Computed values

At the r²SCAN+rVV10 level, C8H2CdCl2O4 in P21/c, No. 14 shows a mean Bader basin volume (Cd) of 14.6 Å³, a mean Bader basin volume (H) of 5.1 Å³, a mean Bader basin volume (C) of 8.7 Å³, a mean Bader basin volume (O) of 14.2 Å³ and a mean Bader basin volume (Cl) of 30.4 Å³.

At the r²SCAN+U level, HfNpAcO6 in P-31c, No. 163 shows a field gradient Vzz (Ac) of -1.62 ×10²¹ V/m², a field gradient's asymmetry (Ac) of 0.00, a field gradient Vzz (Hf) of 9.75 ×10²¹ V/m², a field gradient's asymmetry (Hf) of 0.00, a quadrupole coupling size (Hf) of 795 MHz and a highest NQR line (Hf) of 170 MHz.

According to r²SCAN shifted to the HSE06 gap, Na2AgInF6 in R3 has an onset of direct absorption at 1 per μm of 4.80 eV, a theoretical onset above band gap of 0.72 eV, an onset of direct absorption at 10 per μm of 7.20 eV, a direct absorption at 589 nm of 0.00 per μm and an efficiency of an ideal solar cell 0.5 μm thick by direct absorption of 0.0 %.

At the HSE06 level, GaLaCaO4 in Pnma, No. 62 shows a theoretical least direct gap of 5.18 eV and a theoretical band gap with spin-orbit coupling of 5.14 eV.